Simulation summary

Formula	Space group	System	Method	Remark	Result
Ti₂Ag₃	I4/mmm	-	DFT (r2SCAN)	-	DOS within ~0.4 eV of EF 0.658 states/eV per atom; electron spin polarization in an energy window around EF 10.13 %; max. atomic spin moment ms 0.824 Bohr magnetons
Hf₂Ti₄In₂C	I4/mmm	(101)-oriented surface, t_film = 4.9 Å	DFT-PBEsol	-	DOS within ~0.2 eV of EF 1.392 states/eV per atom
Y₂ScAlO₆	R-3	Pb_Sc defect, on 1 of 4 sublattice sites	r2SCAN+rVV10	doubtful: it includes the strain energy of another functional's geometry	energy of substitution 9.13 eV
tetragonal In₂S₃	-	As_S defect (site 1 of 3), on 1 of 24 sublattice sites	DFT-PBEsol	-	energy of substitution 2.17 eV
Mn₂Pd₆Ag	C2/m	(100)-oriented surface, t_film = 12.3 Å	PET-OMat-S (machine-learned potential)	not the ground state	surface energy 1.57 J/m^2
Cr6InSi	Pm-3	-	DFT (r2SCAN)	-	a-axis length 4.639 Å
ordered TaW₀.₅Mo₀.₅P₂	P-6m2	(11-20)-oriented surface, t_film = 6.5 Å	DFT-PBEsol	-	DOS within ~0.2 eV of EF 0.890 states/eV per atom
TaCo₅	Cmmm	(100)-oriented surface, t_film = 7.1 Å	hybrid DFT (HSE06)	-	work function φ 4.37 eV